Simulation summary

CuAlTe2 (space group I-42d), under 0.5 GPa pressure by PET-OMAD-S (machine-learned potential) => average volume per atom 27 Å3/atom
SnGe2Si5 (space group Pmm2), under biaxial strain of -3.6% in the (100) plane, other dimensions fixed by DFT (LDA) => softest optical mode frequency at q = 0 (negative if unstable) 57.80 cm⁻¹
TlSbTeO6 (space group P312), under biaxial strain of +2% in the (0001) plane, other dimensions fixed by hybrid DFT (HSE06) => computed minimum direct band gap 2.857 eV
Ca2Pd2CoNiP4 (space group C222) by HISS => density of electronic states g(E) within roughly 0.4 eV on either side of the Fermi level 0.248 states/eV per atom, spin polarization near EF -3.11 %, maximum spin magnetic moment on a single atom 1.881 μ_B
In2Ga2PAs3 (space group P3m1), +2.4% axial strain in the [0001] direction by vdW-DF2 => average volume per atom 29 Å3/atom
ScNbSn (space group P4/nmm) by MACE-MPA-0 (machine-learned potential) => ΔEf -0.4 eV/atom
Ca2MgSe3 (space group P-3m1) by DFT (LDA) => softest optical mode frequency at q = 0 (negative if unstable) 96.52 cm⁻¹
MgCdS2 (space group R3m) by DFT-PBEsol => softest optical mode frequency at q = 0 (negative if unstable) 58.01 cm⁻¹, lattice thermal conductivity (κxx + κyy + κzz)/3 at 300 K 11.86 W/(m·K), lattice thermal conductivity perpendicular to the c axis at 300 K 13.43 W/(m·K), average κL at 300 K (isotopically pure) 12.28 W/(m·K)
LuTi2Ga4 (space group I4/mmm), +2.4% axial strain in the [001] direction by r²SCAN+D3(BJ)-ATM => average volume per atom 17 Å3/atom
CSe (space group Pnma) by HSE06+D3 => computed minimum direct band gap 4.315 eV
SiC3O8 (space group C2) by DFT-PBEsol (remark: doubtful) => harmonic mean of the directional hole effective masses 2.782 m0
Ca3GeO5 (space group P-43m) by MACE-MPA-0 (machine-learned potential) => ΔEf -2.7 eV/atom
Be2ZnCdSe4 (space group I-4) by hybrid DFT (HSE06) => unit-cell edge length a 5.583 Å, length of lattice vector c 10.78 Å, density ρ 5.057 g/cm³, mean nearest-neighbour distance 2.322 Å
RbLiTeCl6 (space group P312) by r²SCAN+D3(BJ) => average volume per atom 30 Å3/atom
GaAlB2N4 (space group Amm2), -0.75% biaxial strain in the (001) plane by PET-OMat-S (machine-learned potential) => softest optical mode frequency at q = 0 (negative if unstable) 190.0 cm⁻¹
Hf3MnP4 (space group P3m1) by SevenNet-l3i5 (machine-learned potential) => ΔEf -1.2 eV/atom
Cd2SiSeS3 (space group P1) by DFT (r2SCAN) => ΔEf -0.8 eV/atom
Hf4CuZnN2 (space group P-6m2) by DFT-PBEsol => density of electronic states g(E) within roughly 0.2 eV on either side of the Fermi level 0.604 states/eV per atom
NbSi (space group Cmcm) by DFT-PBEsol => ΔEf -0.6 eV/atom
rock-salt YN (space group Fm-3m) by PET-OMAD-S (machine-learned potential) (remark: without LO-TO splitting) => top zone-centre optical mode 235 cm⁻¹
KNaS (space group P63/mmc) by hybrid DFT (HSE06) => ΔEf -1.1 eV/atom
KRhTe2 (space group P-3m1) by hybrid DFT (HSE06) => computed minimum direct band gap 1.510 eV
Al3GaPAsSb2 (space group Amm2) by HSE03 => computed electronic band gap 0.8 eV
InScAl3N5 (space group R3m), +2.4% axial strain in the [0001] direction by AM05 => average volume per atom 12 Å3/atom
Sr2AuAs (space group R-3m) by DFT (LDA) (remark: doubtful: it includes the strain energy of another functional's geometry) => ΔEf -0.9 eV/atom
Rb2GaAlO4 (space group I-4) by DFT (r2SCAN) => density ρ 4.324 g/cm³, mean nearest-neighbour distance 2.058 Å, unit-cell edge length a 5.692 Å, length of lattice vector c 7.864 Å, mean bond length between the Rb site and its 4 nearest neighbours 2.906 Å
Hg3S2Se (space group Pmn21) by DFT (r2SCAN) => softest optical mode frequency at q = 0 (negative if unstable) 15.08 cm⁻¹
ErPtP (space group F-43m) by DFT-PBEsol => softest optical mode frequency at q = 0 (negative if unstable) 118.2 cm⁻¹
In4GaP4Sb (space group Imm2), under 4.5 GPa pressure by DFT-PBEsol => computed electronic band gap 0.3 eV
CdZn4S4Te (space group R3m), constrained to the MgZn4S4Te lattice by DFT-PBEsol (remark: without LO-TO splitting) => top zone-centre optical mode 344 cm⁻¹
Ga3AlNSb3 (space group Pmm2) by DFT (LDA) => density of electronic states g(E) within roughly 0.2 eV on either side of the Fermi level 0.214 states/eV per atom
CdIn2GeSbAs3 (space group Cm), +1.5% axial strain in the [010] direction by DFT (r2SCAN) => strain energy 1.370 meV/atom, uniaxial stress (+ tensile, − compressive) 1.019 GPa